{"compound": "GaZr2Te4", "space_group": "C2/m", "method": "r2SCAN+rVV10", "bulk modulus B [GPa]": 29}
{"compound": "Ta5Rh", "space_group": "C2/m", "method": "r2SCAN meta-GGA", "bulk modulus B [GPa]": 223}